ωB97X-D3(BJ) predicts that the reactant complex of the gas-phase protolysis Mo((CH3)3CN)2(N(CH3)2)2 + CH3OH → Mo((CH3)3CN)2(N(CH3)2)(CH3O) + HN(CH3)2 (singlet spin state) has a ΔS with respect to the free reactants at 298 K and 1 bar of -162.9 J/(mol K) and a Hirshfeld partial charge summed over the first reactant's atoms of 0.05 e.

ωB97X-D3(BJ) predicts that the encounter complex for gas-phase conversion of TiHI₃ and AlH₃ into TiH₂I₂ and AlH₂I by ligand exchange (singlet spin state) has a ΔS with respect to the free reactants at 298 K and 1 bar of -167.6 J/(mol K), a d(Ti–Al) of the additional bond between the reactants of 2.46 angstrom, a Mayer bond order (MBO) of the additional Ti–Al bond linking the reactants of 0.67, a d(Ti–H) of the additional bond between the reactants of 1.90 angstrom, a Mayer bond order (MBO) of the additional Ti–H bond linking the reactants of 0.39 and a d(H–Al) of the additional bond between the reactants of 1.67 angstrom.

ωB97X-D3(BJ) predicts that the product complex for the gas-phase ligand-exchange reaction NbH₃Cl₂ + AlH₃ → NbH₄Cl + AlH₂Cl (singlet spin state) has a ΔS with respect to the free reactants at 298 K and 1 bar of -153.1 J/(mol K), a d(Nb–Al) of the additional bond between the reactants of 2.70 angstrom, a Mayer bond order (MBO) of the additional Nb–Al bond linking the reactants of 0.49, a d(Nb–H) of the additional bond between the reactants of 1.88 angstrom, a Mayer bond order (MBO) of the additional Nb–H bond linking the reactants of 0.51 and a Hirshfeld partial charge summed over the first reactant's atoms of -0.08 e.

ωB97X-D3(BJ) predicts that the product complex of the gas-phase ligand exchange Mo((CH3)3CN)2(N(CH3)2)2 + SiH2Cl2 → MoH((CH3)3CN)2(N(CH3)2) + SiHCl2N(CH3)2 (singlet spin state) has a ΔS with respect to the free reactants at 298 K and 1 bar of -232.4 J/(mol K), a d(N–Si) of the additional bond between the reactants of 1.95 angstrom, a Mayer bond order (MBO) of the additional N–Si bond linking the reactants of 0.67 and a Hirshfeld partial charge summed over the first reactant's atoms of 0.25 e.

ωB97X-D3(BJ) gives the product-complex minimum on the gas-phase potential energy surface for the protolysis IrF₆ + PH₃ → Ir(PH₂)F₅ + HF (spin quartet) a ΔS with respect to the free reactants at 298 K and 1 bar of -108.8 J/(mol K), a Hirshfeld partial charge summed over the first reactant's atoms of -0.54 e and an integrated spin density on the atoms of reactant 1 of 2.15.